SCAN predicts that MoTi4C5 (space group I4/m, no. 87) (remark: doubtful: it includes the strain energy of another functional's geometry) has a heat of formation of -0.85 eV/atom. DFT-r2SCAN predicts that BeCdZn2Te4 (space group P-4m2, no. 115) has a heat of formation of -0.51 eV/atom. DFT (LDA) gives AgScSe2 (space group R-3m, no. 166) a heat of formation of -1.07 eV/atom. DFT-r2SCAN predicts that FeAlGe (space group P4/nmm) has a heat of formation of -0.07 eV/atom. PET-OMAD-S (machine-learned potential) gives In3GaAlAs5 (space group R3m) a heat of formation of -0.24 eV/atom. DFT-PBEsol gives InGa3PAs3 (space group Pmm2, no. 25) a heat of formation of -0.28 eV/atom. DFT-PBEsol gives ZnGa2SnN4 (space group I-4, no. 82) a heat of formation of -0.31 eV/atom. DFT-r2SCAN predicts that HgZnSn2As4 (space group I-4, no. 82) has a heat of formation of -0.15 eV/atom.